crystal & symmetry & method & electronic contribution to the dielectric constant from r2SCAN \\
\hline
Cd$_2$GeAs$_4$ & Pnma, No. 62 & r2SCAN & 13.88 \\
SnMgI$_4$ & P$\bar{3}$m1, No. 164 & r2SCAN & 4.84 \\
SrHfN2 & Pna21 & r2SCAN & 5.17 \\
SnGeI4 & P2/m & r2SCAN & 6.29 \\
TaScCd$_2$O$_6$ & P2$_1$/c, No. 14 & r2SCAN & 4.97 \\
Zn$_2$SiS$_4$ & I$\bar{4}$, No. 82 & r2SCAN & 5.33 \\
HgMgSi$_2$P$_4$ & I$\bar{4}$, No. 82 & r2SCAN & 9.72 \\
chalcopyrite AlGaAs$_2$ & - & r2SCAN & 9.65 \\
Ba2CdAs2 & Pmmn & r2SCAN & 9.54 \\
BiAlWO6 & P31c & r2SCAN & 5.07 \\
Si$_3$As$_2$H$_6$ & I$\bar{4}$3m, No. 217 & r2SCAN & 3.31 \\
TlIn$_5$Hf$_2$B$_8$O$_{24}$ & R$\bar{3}$, No. 148 & r2SCAN & 3.45 \\
Sn$_3$O$_4$F$_4$ & P2$_1$/c, No. 14 & r2SCAN & 3.14 \\
ZnHg$_2$MgSe$_4$ & I$\bar{4}$, No. 82 & r2SCAN & 7.51 \\
Cd$_4$MgTe$_5$ & I$\bar{4}$m2, No. 119 & r2SCAN & 6.86 \\
CdMgGe$_2$P$_4$ & I$\bar{4}$, No. 82 & r2SCAN & 9.46 \\
monoclinic AlInAgLiO4 & P21/m & r2SCAN & 4.37 \\
Al2WO6 & P-31m & r2SCAN & 4.84 \\
MgCdAs4 & F222 & r2SCAN & 10.45 \\
As2O5 & Pnma & r2SCAN & 3.70 \\
InGeAsO$_6$ & P321, No. 150 & r2SCAN & 4.05 \\
InAg$_3$F$_6$ & R3, No. 146 & r2SCAN & 3.06 \\
ScZn$_2$CuO$_4$ & P$\bar{3}$m1, No. 164 & r2SCAN & 4.61 \\
AlBe$_2$CuS$_4$ & Pmn2$_1$, No. 31 & r2SCAN & 5.49 \\
NASICON-type NaTi$_2$As$_3$O$_{12}$ & - & r2SCAN & 3.66 \\
BiMgZnO2(AsO4) & P21/m & r2SCAN & 3.74 \\
AcNaN$_2$H$_2$ & Cm, No. 8 & r2SCAN & 4.47 \\
spinel CdY$_2$Se$_4$ & - & r2SCAN & 6.39 \\
Ca$_2$SrGeS$_4$ & Pm, No. 6 & r2SCAN & 5.76 \\
LaBa$_3$H$_9$ & P3m1, No. 156 & r2SCAN & 4.04 \\
NbZrBa$_2$O$_6$ & R3, No. 146 & r2SCAN & 5.25 \\
Sn$_2$BeMgAs$_4$ & I$\bar{4}$, No. 82 & r2SCAN & 10.96 \\